Calculated properties

At the r2SCAN level, a trivalent silicon defect (neighbors: 2 Ge + 1 Si) near the interface of Si-lattice-matched strained Si0.75Ge0.25(001) with a HfO2-on-SiO2 dielectric (0.6 Å into the Si0.75Ge0.25 from interface 4, the lower (001) face of Si0.75Ge0.25 against SiO2, total charge +1, reaction: Si-H → bare Si + H in a nearby bond) (remark: one path at one site in one model; the same calculation in HSE06 missed its lab check) shows an energy of the transition state relative to the neutral passivated site alone and a hole at the valence edge of Si0.75Ge0.25 of 2.72 eV and an energy of the final state relative to the neutral passivated site alone and a hole at the valence edge of Si0.75Ge0.25 of 1.99 eV.